Formula, Space group, Case, Functional, Remark, Result
α-MoTe2, -, +1.5% [11-20] uniaxial strain, LDA, -, strain energy Es 2.065 meV/atom; longitudinal stress in uniaxial tension (+) or compression (−) 1.788 GPa
CuPt-ordered In2AsSb, R3m, +1.2% shear strain between [1-100] and [11-20], PET-MAD-S 1.6 (machine-learned potential), -, strain energy Es 0.230 meV/atom; shear stress σs 0.236 GPa
wurtzite CdS, -, "+2% biaxial strain parallel to (0001), zero out-of-plane strain", PBEsol, -, strain energy Es 7.322 meV/atom; mean biaxial stress (tension positive) 2.569 GPa
Ba4Ta2O9, P63/m, +2.4% biaxial strain in the (0001) plane, r2SCAN, -, strain energy Es 8.985 meV/atom; mean biaxial stress (tension positive) 3.332 GPa
V2TiHfN4, P2/m, "(001) biaxial strain, ε = +1%", GFN1-xTB (tight binding), doubtful: it relaxed to a cell whose proportions differ from the given one's by over 8%, strain energy Es 1.824 meV/atom; mean biaxial stress (tension positive) 3.159 GPa
BiBa4As, Cmcm, "(100) biaxial strain, ε = +2.25%", PET-OMAD-S (machine-learned potential), -, strain energy Es 7.437 meV/atom; mean biaxial stress (tension positive) 1.270 GPa
CuO, P42/mmc, +0.5% biaxial strain in the (001) plane, PET-OMat-S (machine-learned potential), -, strain energy Es 0.321 meV/atom; mean biaxial stress (tension positive) 0.924 GPa
AlGaN2, P3m1, "(0001) biaxial strain, ε = +0.5%", PW91, doubtful: it includes the strain energy of another functional's geometry, strain energy Es -3.910 meV/atom
Ge5Si, P-3m1, "(0001) biaxial strain, ε = -1%", r2SCAN, -, strain energy Es 3.132 meV/atom; mean biaxial stress (tension positive) -2.104 GPa
NbHfO4, P-4m2, -2.4% [110] uniaxial strain, SevenNet-l3i5 (machine-learned potential), -, strain energy Es 6.044 meV/atom; longitudinal stress in uniaxial tension (+) or compression (−) -6.918 GPa
PHF2, P212121, "(001) biaxial strain, ε = -1.5%", vdW-DF-cx, -, strain energy Es 0.743 meV/atom; mean biaxial stress (tension positive) -0.673 GPa
hexagonal diamond Si, P63/mmc, "(0001) biaxial strain, ε = +4.5%", MACE-MPA-0 (machine-learned potential), -, strain energy Es 49.33 meV/atom; mean biaxial stress (tension positive) 7.917 GPa